Formula, Symmetry, System, Functional, Remark, WF [eV]
ZrFe4Si2, P42/mnm, "(001) facet, 9.2 Å film", DFT-HSE06, -, 4.46
FeNi5, Pmmm, "(110) facet, 4.0 Å film", DFT-PBEsol, -, 5.13
Ti3GaN, P4/mbm, "(100) surface, 5.7 Å film", DFT-r2SCAN, -, 2.75
AgAl, P4/mmm, "(100) facet, 4.3 Å film", vdW-DF, -, 4.05
Sb3Te2, R-3m, "(11-20) facet, 10.5 Å film", DFT-PBEsol, -, 4.58
Ti5In2Bi, I4/mmm, "(100) facet, 4.2 Å film", HISS, -, 4.21
Ta4WRu, P4/mmm, "(110) facet, 6.8 Å film", optB88-vdW, -, 4.34
Sc4Rh3Cu, P4/mmm, "(110) facet, 9.0 Å film", DFT-HSE06, -, 3.86
MoRh4Pt4, I4/mmm, "(100) surface, 8.2 Å film", DFT-HSE06, -, 5.21
HfPtGe, Pnma, "(001) facet, 7.6 Å film", r2SCAN+rVV10, doubtful, 3.77
Zr3TaSi2, Fmm2, "(110) surface, 4.5 Å film", DFT-HSE06, -, 3.65
WCu4Al3, -, "film with its surfaces parallel to the (110) planes, about 8 Å thick, with Ir for the outermost Al", DFT-HSE06, -, 4.73